Li17EuTa18O35N (Cm, No. 8)
functional: DFT-r2SCAN
remark: the magnetic order is undecided
max. atomic moment: 6.46 Bohr magnetons
spontaneous magnetization: 0.12 T
energy gain of the FM state over the most stable alternative spin configuration: 0.0 meV per magnetic atom

Ba4CuNiTi2O12 (Cm, No. 8)
functional: DFT-r2SCAN
remark: the magnetic order is undecided
max. atomic moment: 0.41 Bohr magnetons
spontaneous magnetization: 0.04 T
energy gain of the FM state over the most stable alternative spin configuration: 0.0 meV per magnetic atom

K3LaIrO6 (R-3c)
functional: DFT-PBEsol
max. atomic moment: 0.99 Bohr magnetons
spontaneous magnetization: 0.00 T
energy gain of the FM state over the most stable alternative spin configuration: -40 meV per magnetic atom

CuCd2MnS4 (I-42m)
functional: DFT-r2SCAN
max. atomic moment: 3.96 Bohr magnetons
spontaneous magnetization: 0.26 T
magnitude of the spin polarization at the Fermi level: 100 %
energy gain of the FM state over the most stable alternative spin configuration: 61 meV per magnetic atom

NpTe3 (P21/m)
functional: r²SCAN+rVV10
max. atomic moment: 3.42 Bohr magnetons
spontaneous magnetization: 0.00 T
energy gain of the FM state over the most stable alternative spin configuration: -3 meV per magnetic atom

LaCo2Ga5 (P4/mmm, No. 123)
functional: DFT-r2SCAN
max. atomic moment: 1.21 Bohr magnetons
spontaneous magnetization: 0.00 T
magnitude of the spin polarization at the Fermi level: 0.00 %

CoMn3MoN5 (P63mc, No. 186)
functional: DFT-r2SCAN
max. atomic moment: 3.55 Bohr magnetons
energy gain of the FM state over the most stable alternative spin configuration: -129 meV per magnetic atom

BaMn3Co8Ge3As2 (P4/nmm)
functional: DFT-r2SCAN
remark: the magnetic order is undecided
max. atomic moment: 3.86 Bohr magnetons
spontaneous magnetization: 0.77 T
magnitude of the spin polarization at the Fermi level: 17 %
energy gain of the FM state over the most stable alternative spin configuration: -46 meV per magnetic atom